Calculated properties

Crystal  Space group  Method  Largest Re–ligand distance in the first coordination shell [Å]
W<sub>4</sub>ReMo<sub>3</sub>Sn<sub>4</sub>  Amm2, orthorhombic  r2SCAN meta-GGA  3.182